DFT results

r²SCAN run on Ba2Pd4SnSb3 (space group P-4m2, tetragonal), neutral antimony vacancy defect (Vac_Sb) (5-fold site), 30 atoms per supercell, pure elements as reference finished: ΔE_f = 2.2 eV
PET-OMat-S (machine-learned potential) run on Co3GaGe2 (space group P6/mmm, hexagonal), neutral germanium vacancy defect (Vac_Ge), 36 atoms per supercell, pure elements as reference finished: ΔE_f = 2.8 eV
r²SCAN run on Ba6IrPtAu2 (space group R3, rhombohedral), neutral native platinum interstitial (Pt_i), 30 atoms per supercell, pure elements as reference finished: ΔE_f = -1.3 eV
PET-OMat-S (machine-learned potential) run on Pd5Si (space group Cmcm, orthorhombic), neutral silicon vacancy defect (Vac_Si), Si-rich case, periodic cell with 36 atoms finished: ΔE_f = 2.4 eV